DFT results

At the r2SCAN shifted to the HSE06 gap level, LaAc(AsO₄)₂ [I4̄m2, No. 119] shows a direct absorption edge (α = 1 μm⁻¹) of 6.21 eV, a theoretical offset of the absorption onset above the band gap of 0.27 eV, a direct absorption edge (α = 10 μm⁻¹) of 7.01 eV, a direct contribution to the absorption coefficient at 589 nm of 0.00 per μm and an ideal solar cell efficiency for a 0.5 μm thick absorber with direct absorption only of 0.0 %.

At the r2SCAN level, Hf₂AuC [P6₃/mmc, No. 194] shows a width of the hyperbolic region of 0.00 eV and an average interband contribution to Im(ε) in the 800–2500 nm range of 27.

At the r2SCAN level, SrIr₂Al₅ [Immm, No. 71] shows a Sr 4d projected DOS at the Fermi level (states/eV per Sr atom) of 0.36, an Ir 5d projected DOS at the Fermi level (states/eV per Ir atom) of 0.41 and an Al 3p projected DOS at the Fermi level (states/eV per Al atom) of 0.34.

According to r2SCAN+U+rVV10, CsRbFe₂I₈ [C2/m, No. 12] has a number of 5p electrons per cesium atom in filled states of 6.0, a cesium 5p band centre (filled states only, valence band top at zero) of -7.29 eV, a number of 4p electrons per rubidium atom in filled states of 6.0, a rubidium 4p band centre (filled states only, valence band top at zero) of -10.38 eV, a number of 3d electrons per iron atom in filled states of 6.1 and an iron 3d band centre (filled states only, valence band top at zero) of -5.44 eV.

At the r2SCAN+rVV10 level, C14H32Br6P2Se [P-1] shows a number of 2p electrons per carbon atom in filled states of 3.3, a number of 1s electrons per hydrogen atom in filled states of 0.6, a hydrogen 1s band centre (filled states only, valence band top at zero) of -5.79 eV, a number of 3p electrons per phosphorus atom in filled states of 2.6, a number of 4p electrons per selenium atom in filled states of 3.8 and a selenium 4p band centre (filled states only, valence band top at zero) of -2.71 eV.

According to r2SCAN with spin–orbit coupling, LiMgAlF₆ [P321, No. 150] has a valence-band spin splitting of 15 meV and a spin-splitting energy ΔE (CB) of 0.00 meV.

At the r2SCAN level, Hf₂CrIn [P4/mmm, No. 123] shows a ΔEf of -0.06 eV per atom.

At the r2SCAN level, LaNiCu2Al4 [R-3m] shows a number of 5d electrons per lanthanum atom in filled states of 2.3, a barycentre of the filled part of the La 5d band referenced to the Fermi energy of -1.63 eV, a number of 4f electrons per lanthanum atom in filled states of 0.1, a barycentre of the filled part of the La 4f band referenced to the Fermi energy of -1.23 eV, a number of 3d electrons per nickel atom in filled states of 9.0 and a barycentre of the filled part of the Ni 3d band referenced to the Fermi energy of -2.31 eV.

At the r2SCAN level, Zr₉Mo₄Ni [P6₃/mmc, No. 194] shows a worst-axis resistivity scaling figure of merit ρ0 × λ of 29.3 ×10⁻¹⁶ Ω m².

At the r2SCAN level, Ba₂SnGe₃ [Fmmm, No. 69] shows a ⟨q_Bader⟩(Ba) of 1.25 e, a ⟨q_Bader⟩(Sn) of -0.52 e and a ⟨q_Bader⟩(Ge) of -0.66 e.

According to HSE06, Rb₂BaOsO₆ [R3̄, No. 148] has a theoretical minimum direct band gap of 2.23 eV, a theoretical Eg (with SOC) of 2.18 eV and a theoretical spin-orbit-corrected direct band-gap energy of 2.19 eV.

According to r2SCAN+rVV10 shifted to the HSE06 gap, BaSrHfS₄ [I4mm, No. 107] has a theoretical offset of the absorption onset above the band gap of 0.44 eV, a direct absorption edge (α = 10 μm⁻¹) of 2.92 eV, a direct contribution to the absorption coefficient at 589 nm of 1.5 per μm and an ideal solar cell efficiency for a 0.5 μm thick absorber with direct absorption only of 15.5 %.

At the r2SCAN+U level, MgFeF₅ [P2₁/c, No. 14] shows a ΔEf of -3.10 eV per atom.

According to HSE06, Na₂ScNpS₄ [P2/m, No. 10] has a theoretical Eg of 1.03 eV.

According to r2SCAN, Sr5Ca [Amm2] has a g(EF) of 0.48 per eV per atom.

At the r2SCAN level, LaPt₃Zn₂ [P6/mmm, No. 191] shows a g(EF) of 0.39 per eV per atom.